Computed values

crystal & case & functional & remark & result \\
\hline
an extra Cl atom in amorphous W36Si14N50 & in one cell, at the most stable site, with nearby atoms W 2.54, W 2.75, N 2.77, N 2.85, W 3.18 Å away, without zero-point energy & r2SCAN & not checked against measurements; a site's energy may be too low, if the glass itself settled; a learned potential made the glass & solution energy E_sol at the lowest-energy site (per atom, referenced to Cl₂ gas) -1.64 eV \\
excess hydrogen atom in a-Ru₇₂B₂₈ & in one cell, at the most stable site, with nearby atoms Ru 1.81, Ru 1.88, Ru 1.93, Ru 2.16 Å away, without zero-point energy & r2SCAN & this method missed its lab check on diffusion barriers; a learned potential made the glass & solution energy E_sol at the lowest-energy site (per atom, referenced to H₂ gas) 0.00 eV \\
excess oxygen atom in a-W₅₀Si₂₀N₃₀ & mean over cells, without zero-point energy & RPBE on rescaled r2SCAN geometries & not checked against measurements; a learned potential made the glass & solution energy per atom at the most stable site relative to triplet O₂ gas -2.62 eV \\
an extra Cl atom in amorphous Mo2C & mean over cells, without zero-point energy & r2SCAN & not checked against measurements; a site's energy may be too low, if the glass itself settled; a most stable site has a host atom moved to another place, and a lower one may have been missed; the glass itself settled at a site, which makes this unsure; a learned potential made the glass & solution energy E_sol at the lowest-energy site (per atom, referenced to Cl₂ gas) 0.80 eV \\
excess boron atom in a-Ti₃₇Al₂₇C₃₆ & in one cell, at the most stable site, with nearby atoms C 1.53, C 1.68, Ti 2.23, Ti 2.32, Ti 2.38, Ti 2.40, Ti 2.41, Ti 2.54, Ti 2.66 Å away, without zero-point energy & PBEsol on rescaled r2SCAN geometries & not checked against measurements; a most stable site has a host atom moved to another place, and a lower one may have been missed; a learned potential made the glass & solution energy at the most stable site per atom, relative to α-rhombohedral B -1.05 eV \\
excess sulfur atom in a-Ti₄₂Si₈N₅₀ & mean over cells, without zero-point energy & RPBE on rescaled r2SCAN geometries & not checked against measurements; the glass itself settled at a site, which makes this unsure; a most stable site has a host atom moved to another place, and a lower one may have been missed; a cell of the glass isn't fully settled; a site's energy may be too low, if the glass itself settled; a learned potential made the glass & solution energy per atom at the most stable site relative to triplet S₂ gas -2.12 eV \\
excess boron atom in a-TiN & in one cell, at the most stable site, with nearby atoms N 1.49, Ti 2.14, Ti 2.23, Ti 2.33, Ti 2.38, Ti 2.56, Ti 2.73 Å away, without zero-point energy & r2SCAN & not checked against measurements; the glass itself settled at a site, which makes this unsure; a most stable site has a host atom moved to another place, and a lower one may have been missed; a learned potential made the glass & solution energy at the most stable site per atom, relative to α-rhombohedral B -0.18 eV \\
excess carbon atom in a-Ti₄₇N₃₃O₂₀ & in one cell, at the most stable site, with nearby atoms Ti 2.04, Ti 2.08, Ti 2.11, Ti 2.13, Ti 2.18, Ti 2.29 Å away, without zero-point energy & r2SCAN & not checked against measurements; a site's energy may be too low, if the glass itself settled; a most stable site has a host atom moved to another place, and a lower one may have been missed; a learned potential made the glass & E_sol per atom at the most stable site, diamond reference -1.18 eV \\
excess chlorine atom in a-Ru₃₇Ta₃₇N₂₆ & in one cell, at the most stable site, with nearby atoms Ru 2.43, Ta 2.49, Ta 2.52, Ta 2.86, Ta 3.05, Ta 3.11 Å away, without zero-point energy & PBEsol on rescaled r2SCAN geometries & not checked against measurements; a site's energy may be too low, if the glass itself settled; a most stable site has a host atom moved to another place, and a lower one may have been missed; a learned potential made the glass & solution energy E_sol at the lowest-energy site (per atom, referenced to Cl₂ gas) -0.04 eV \\